DFT results

Crystal; System; Theory; Remark; ¹⁷O quadrupole coupling constant (C_Q) [MHz]
InGaZnO4 (amorphous); "O atom (bonded to 1 In, 1 Ga and 1 Zn; 3.03 Å from the defect) at interstitial H (charge -1; as H on metal; nearest metals Zn at 1.7 Å, Ga at 1.7 Å, Ga at 3.1 Å, In at 3.4 Å and In at 3.4 Å)"; HSE06 on r2SCAN geometries; "such values missed their lab check; a learned potential made the glass; usually not the lowest form at this charge; includes a lasting rearrangement of the glass"; 5.93